First-principles data

| Formula | System | Functional | net charge of the adsorbed species by Bader analysis [e] | Change in surface work function after adsorption [eV] | Wavenumber of the stiffest harmonic adsorbate mode [1/cm] |
|---|---|---|---|---|---|
| NH2 adsorbed on the (111) face of rhodium after preadsorption of 1.9 C5H4CH3 groups per nm² | 1.57 nm² surface supercell | rev-vdW-DF2 | -0.27 | -0.14 | 3410 |
| (CH3)3CNH2(ads) on Ru(0001) at a preadsorbed dmpd coverage of 1.3 nm⁻² | 1.59 nm² cell, dmpd: 2,4-dimethylpentadienyl | rev-vdW-DF2 | 0.06 | -0.45 | 3330 |